Simulation summary

Al2LuYO6 (space group R3) by MACE-MPA-0 (machine-learned potential) -> volume per atom 11.4 A^3/atom
Mo2S3Se (space group Pm), atomically thin sheet, 1 layer thick by DFT-LDA -> conduction-band effective mass 0.47 m0
PbCa2O4 (space group Pbam), (010) surface, 9.7 Å slab by DFT (r2SCAN) -> E_surf 1.22 J/m²
SnCuO2 (space group P4mm), atomically thin sheet, 1 layer thick by PBE+D3(BJ) -> mean nearest-neighbour (NN) spacing 2.024 Å, thickness between the outermost atoms 1.560 Å, unit cell dimension a 3.825 Å
CuNi (space group C2/m), (001) surface, 8.4 Å slab by MACE-MPA-0 (machine-learned potential) -> E_surf 1.79 J/m²
CdAs2O6 (space group P-31m), neutral missing As atom, relative to the pure elements, supercell of 27 atoms by DFT-LDA (remark: doubtful: it includes the strain energy of another functional's geometry) -> ΔE_f 11.84 eV
Pt2BaS3 (space group P4_12_12), Sr substitutional on Ba, site fraction 1/4 by DFT (PBE) -> calculated max. energy gap near E_F 0.996 eV, calculated HOMO-LUMO gap 0.996 eV
AlAs, film, in (10-10) orientation,, about 14 Å thick, with antimony in place of the outermost arsenic by DFT-LDA -> CBM depth below vacuum 4.04 eV